Compound	Symmetry	Functional	Remark	Calculated band gap [eV]
orthorhombic RbNpTaO₆	Imma	HSE06 hybrid DFT	-	3.4
orthorhombic PbReO₄I	Pmn2₁	r2SCAN meta-GGA	-	2.5
rhombohedral Al₇S₁₀	R32	HSE06 hybrid DFT	-	3.7
rhombohedral HfNb₆Cl₁₈	R3̄	HSE06 hybrid DFT	-	1.5
trigonal CsCaDyCl₆	P312	HSE06 hybrid DFT	4f levels left out	7.0
rhombohedral Li₄CaBi₂	R3̄m	HSE06 hybrid DFT	-	1.0
monoclinic Eu(OH)₂·H₂O	P2₁/m	HSE06 hybrid DFT	-	1.7
orthorhombic SbOF₃	Immm	HSE06 hybrid DFT	-	3.8
rhombohedral La₃Rh₇Ir₂	R3̄m	HSE06 hybrid DFT	-	0.0
orthorhombic NaScZrO₄	Pmc2₁	r2SCAN meta-GGA	-	4.4
orthorhombic Mg₂Pt₅Sb	Pbam	r2SCAN meta-GGA	-	0.0
monoclinic K₃Ti₈O₁₇	Cm	r2SCAN+U	-	0.7
monoclinic Cs₂Tl₂Se₃	C2/m	HSE06 hybrid DFT	-	0.6
rhombohedral Co₃CuSb₁₂	R3̄	HSE06 hybrid DFT	-	0.0
tetragonal Cs₄Cd₃F₁₀	I4/mmm	HSE06 hybrid DFT	-	5.6
rhombohedral Sn₂SeI₂	R3̄m	r2SCAN+rVV10	-	0.8